Computed values

ZrHfO₄ (space group Pc, no. 7), defect pair of a magnesium-for-hafnium substitution and a missing oxygen atom, on the O site with 2 Hf + 1 Zr neighbours at a mean 2.11 Å, net spin 0 μB at charge 0 and 1 μB at charge -1
functional: DFT-HSE06
(0/-) thermodynamic transition level above the valence band edge: 4.44 eV
(0/-) thermodynamic transition level below the conduction band edge: 1.18 eV

triclinic Ge₄Se₃S (space group P-1, no. 2), rhodium-for-germanium substitution, an ordered alloy, on the 2i site with 1 S + 2 Se neighbours at a mean 2.53 Å
functional: G0W0@r²SCAN + r²SCAN+rVV10 relaxation energies
remark: less sure for a partly filled d or f shell; a lower state may be missing; not converged with the cell's size; not checked against measurements
(+/0) thermodynamic transition level above the valence band edge: 0.50 eV
(0/-) thermodynamic transition level above the valence band edge: 0.83 eV

monoclinic ZrO₂, defect pair of a nitrogen-for-oxygen substitution and a tantalum-for-zirconium substitution, in its lowest form at each charge
functional: DFT-HSE06
remark: its two charges lie on unlike sites or axes; not checked against measurements
(0/-) thermodynamic transition level above the valence band edge: 4.97 eV
pressure dependence of the (0/-1) level above E_V, d(E_T − E_V)/dP: 15 meV/GPa
pressure coefficient of the (0/-1) transition level relative to the conduction band, as depth below the CBM: -19 meV/GPa

α-BeO, tantalum in an interstitial position
functional: G0W0@r²SCAN + r²SCAN relaxation energies
remark: a lower state may be missing; not converged with the cell's size; spin-orbit coupling matters here, and is left out; less sure for a partly filled d or f shell; the host's gap may be too narrow; not checked against measurements
(-/2-) thermodynamic transition level above the valence band edge: 8.78 eV

interstitial Cl inside the layer in free-standing monolayer ZrNCl (β)
functional: rev-vdW-DF2
remark: the same atoms are lower as another defect; its charges may be different centres; such values missed their lab check
(0/-) thermodynamic transition level above the valence band edge: 1.92 eV
(0/-) thermodynamic transition level below the conduction band edge: 0.00 eV
ε(0/-1) vs. vacuum: -4.96 eV

FeSi-type RuSi, platinum in an interstitial position
functional: DD-RSH-CAM
remark: an unsure finite-size correction; a lower state may be missing; spin-orbit coupling matters here, and is left out; less sure for a partly filled d or f shell; a charge may not be stable; this method missed its lab check
(+/0) thermodynamic transition level above the valence band edge: 0.03 eV
(+/0) thermodynamic transition level below the conduction band edge: 0.44 eV
(0/-) thermodynamic transition level above the valence band edge: 0.18 eV
(0/-) thermodynamic transition level below the conduction band edge: 0.28 eV
(-/2-) thermodynamic transition level above the valence band edge: 0.29 eV
(-/2-) thermodynamic transition level below the conduction band edge: 0.18 eV

rutile TiO₂ (space group P4₂/mnm, no. 136), platinum-for-titanium substitution, net spin 2 μB at charge +2 and 1 μB at charge +1
functional: DFT-HSE06
remark: the spin is unsure; depends on the cell's size; the host itself traps this carrier about as well
(2+/+) thermodynamic transition level above the valence band edge: 0.53 eV
(2+/+) thermodynamic transition level below the conduction band edge: 2.89 eV

CuAu-ordered GaAlAs2 (space group P-4m2), Sr on Al's site, an ordered alloy
functional: DD-RSH-CAM
remark: a lower state may be missing; this method missed its lab check
(0/-) thermodynamic transition level above the valence band edge: 0.69 eV
(0/-) thermodynamic transition level below the conduction band edge: 1.33 eV

stibnite (Sb₂S₃), aluminum in an interstitial position
functional: DD-RSH-CAM
remark: a lower state may be missing; this method missed its lab check
(3+/+) thermodynamic transition level above the valence band edge: 1.00 eV
(3+/+) thermodynamic transition level below the conduction band edge: 0.81 eV

cubic La2O3 (space group Ia-3), interstitial W
functional: r²SCAN with HSE06 band edges
remark: a lower state may be missing; spin-orbit coupling matters here, and is left out; less sure for a partly filled d or f shell; r2SCAN misplaces the host's 4f levels; a charge may not be stable; the host's gap may be too narrow
(3+/2+) thermodynamic transition level above the valence band edge: 3.22 eV
(3+/2+) thermodynamic transition level below the conduction band edge: 1.70 eV
(2+/+) thermodynamic transition level above the valence band edge: 3.33 eV
(2+/+) thermodynamic transition level below the conduction band edge: 1.60 eV

m-HfO₂, defect pair of a fluorine-for-oxygen substitution and a lutetium-for-hafnium substitution, in its lowest form at each charge
functional: DFT-HSE06
remark: not checked against measurements
(0/-) thermodynamic transition level above the valence band edge: 5.65 eV
pressure dependence of the (0/-1) level above E_V, d(E_T − E_V)/dP: 14 meV/GPa
pressure coefficient of the (0/-1) transition level relative to the conduction band, as depth below the CBM: -14 meV/GPa

cubic Al₈SbAs₇ (space group F-43m, no. 216), calcium-for-aluminum substitution, an ordered alloy, on the 16e site with 4 As neighbours at a mean 2.48 Å
functional: r²SCAN with HSE06 band edges + a hydrogenic model with r²SCAN's band mass
remark: this method missed its lab check
(0/-) thermodynamic transition level above the valence band edge: 0.08 eV
(0/-) thermodynamic transition level below the conduction band edge: 1.57 eV

Al₂MgO₄ spinel, titanium-for-aluminum substitution
functional: G0W0@r²SCAN + r²SCAN relaxation energies
remark: less sure for a partly filled d or f shell; the host's gap may be too narrow; not converged with the cell's size; not checked against measurements
(+/0) thermodynamic transition level above the valence band edge: 4.74 eV

GeSi3 (space group P-4m2), Mg on Si's site, an ordered alloy, on the 2g site with 2 Si + 2 Ge neighbours at a mean 2.38 Å
functional: DFT-HSE06
remark: may be too deep; a charge may not be stable; this method missed its lab check
(-/2-) thermodynamic transition level above the valence band edge: 0.66 eV
(-/2-) thermodynamic transition level below the conduction band edge: 0.25 eV

rhombohedral NbLiO₃ (space group R3c, no. 161), silver-for-niobium substitution
functional: DD-RSH-CAM
remark: less sure for a partly filled d or f shell; an unsure finite-size correction; the carriers may be the host's own; a charge may not be stable
(6+/4+) thermodynamic transition level above the valence band edge: 1.29 eV
(6+/4+) thermodynamic transition level below the conduction band edge: 4.91 eV

zinc-blende SiGe (space group F-43m), Ni on Si's site, an ordered alloy, in its lowest form at each charge
functional: DD-r²SCAN
remark: the same atoms are lower as another defect; the spin is unsure; not checked against measurements
(+/0) thermodynamic transition level above the valence band edge: 0.08 eV
pressure dependence of the (+1/0) level above E_V, d(E_T − E_V)/dP: 2 meV/GPa
pressure coefficient of the (+1/0) transition level relative to the conduction band, as depth below the CBM: -18 meV/GPa

bixbyite In₂O₃, nitrogen-for-oxygen substitution, net spin 1 μB at charge 0 and 0 μB at charge -1
functional: HISS
remark: this method missed its lab check
(0/-) thermodynamic transition level above the valence band edge: 2.54 eV
(0/-) thermodynamic transition level below the conduction band edge: 1.01 eV

tetragonal AlGaSb₂ (space group P-4m2, no. 115), carbon-for-gallium substitution, an ordered alloy
functional: r²SCAN+rVV10 with HSE06 band edges
remark: spin-orbit coupling matters here, and is left out; this method missed its lab check
(0/-) thermodynamic transition level above the valence band edge: 0.89 eV
(0/-) thermodynamic transition level below the conduction band edge: 0.20 eV

Ag atom dissolved interstitially in amorphous ZrSiO₄, mean over cells' lowest sites
functional: PBEsol on r²SCAN geometries
remark: not checked against measurements; a learned potential made the glass; a charge between them is left out, as it didn't stay on the guest
(+/-) thermodynamic transition level above the valence band edge: 3.21 eV

zinc-blende GaAs (space group F-43m), Hf on Ga's site, in its lowest form at each charge
functional: DFT-HSE06
remark: one charge would lose its carrier to a band
(+/0) thermodynamic transition level above the valence band edge: 1.29 eV
pressure dependence of the (+1/0) level above E_V, d(E_T − E_V)/dP: -6 meV/GPa
pressure coefficient of the (+1/0) transition level relative to the conduction band, as depth below the CBM: 123 meV/GPa

cubic Y₂O₃ (space group Ia-3, no. 206), nickel-for-yttrium substitution, on the Y site with 6 O neighbours at a mean 2.28 Å, net spin 1 μB at charge -2 and 0 μB at charge -3, in a metastable form at charge -3
functional: DFT-HSE06
remark: it has rearranged away from the named sites; one charge would lose its carrier to a band; the host itself traps this carrier about as well
(2-/3-) thermodynamic transition level above the valence band edge: 5.68 eV
(2-/3-) thermodynamic transition level below the conduction band edge: -0.02 eV

zircon-type ZrSiO₄, missing zirconium atom, net spin 0 μB at charge -2 and 1 μB at charge -3
functional: DFT-r2SCAN
remark: one charge is never the lowest (negative U); this method missed its lab check
(2-/3-) thermodynamic transition level above the valence band edge: 1.14 eV
(2-/3-) thermodynamic transition level below the conduction band edge: 4.09 eV

BiSbTe3 (space group P2/m), Ga on Bi's site, an ordered alloy
functional: r²SCAN+rVV10 with HSE06 band edges
remark: an unsure finite-size correction; spin-orbit coupling matters here, and is left out; a charge may not be stable; a lower state may be missing; this method missed its lab check
(-/2-) thermodynamic transition level above the valence band edge: 0.42 eV
(-/2-) thermodynamic transition level below the conduction band edge: 0.19 eV

4H-SiC (space group P63mc), N on C's site next to N on C's site, in its lowest form at each charge
functional: DD-r²SCAN
remark: the pair may not be bound; its two charges lie on unlike sites or axes; not checked against measurements
(+/0) thermodynamic transition level above the valence band edge: 2.79 eV
pressure dependence of the (+1/0) level above E_V, d(E_T − E_V)/dP: 24 meV/GPa
pressure coefficient of the (+1/0) transition level relative to the conduction band, as depth below the CBM: -21 meV/GPa

beta-Ga₂O₃, defect pair of a zinc-for-gallium substitution and a zinc-for-gallium substitution, in its lowest form at each charge
functional: DD-r²SCAN
remark: the pair may not be bound; its two charges lie on unlike sites or axes; not checked against measurements
(-/2-) thermodynamic transition level above the valence band edge: 2.50 eV
pressure dependence of the (-1/-2) level above E_V, d(E_T − E_V)/dP: -3 meV/GPa
pressure coefficient of the (-1/-2) transition level relative to the conduction band, as depth below the CBM: 48 meV/GPa

Sb atom dissolved interstitially in amorphous AlN, mean over cells' lowest sites
functional: PBEsol on r²SCAN geometries
remark: not checked against measurements; a learned potential made the glass
(2+/+) thermodynamic transition level above the valence band edge: 0.20 eV

cubic CdMg₃Te₄ (space group P-43m, no. 215), chromium-for-magnesium substitution, an ordered alloy
functional: r²SCAN+rVV10 with HSE06 band edges
remark: spin-orbit coupling matters here, and is left out; less sure for a partly filled d or f shell; a charge may not be stable; the host's gap may be too narrow; this method missed its lab check
(2+/+) thermodynamic transition level above the valence band edge: 0.03 eV
(2+/+) thermodynamic transition level below the conduction band edge: 2.73 eV

Zn2SnO4 (space group P4122), P on Sn's site
functional: HSE06 + a hydrogenic model with r²SCAN's band mass
remark: the host's gap may be too narrow; this method missed its lab check
(+/0) thermodynamic transition level above the valence band edge: 3.28 eV
(+/0) thermodynamic transition level below the conduction band edge: 0.03 eV

Ta dissolved interstitially in a-SiCN:H with 39% H, mean over cells' lowest sites
functional: DD-PBE0 on r²SCAN geometries
remark: not checked against measurements; the glass is a bond-switching model
(2+/+) thermodynamic transition level above the valence band edge: 1.39 eV
(+/0) thermodynamic transition level above the valence band edge: 3.08 eV

α-Al2O3 (space group R-3c), Zr on Al's site next to interstitial H, in its lowest form at each charge
functional: DFT-r2SCAN
remark: not checked against measurements
(0/-) thermodynamic transition level above the valence band edge: 6.25 eV
pressure dependence of the (0/-1) level above E_V, d(E_T − E_V)/dP: 16 meV/GPa
pressure coefficient of the (0/-1) transition level relative to the conduction band, as depth below the CBM: 34 meV/GPa

rhombohedral TiBaO₃, iridium-for-titanium substitution
functional: DD-RSH-CAM
remark: spin-orbit coupling matters here, and is left out; less sure for a partly filled d or f shell; a charge may not be stable
(+/0) thermodynamic transition level above the valence band edge: 2.31 eV
(+/0) thermodynamic transition level below the conduction band edge: 2.88 eV
(0/-) thermodynamic transition level above the valence band edge: 2.41 eV
(0/-) thermodynamic transition level below the conduction band edge: 2.79 eV

greenockite (CdS), gold in an interstitial position
functional: HSE06 + a hydrogenic model with r²SCAN's band mass
remark: a lower state may be missing; spin-orbit coupling matters here, and is left out; less sure for a partly filled d or f shell; this method missed its lab check
(+/0) thermodynamic transition level above the valence band edge: 2.20 eV
(+/0) thermodynamic transition level below the conduction band edge: 0.03 eV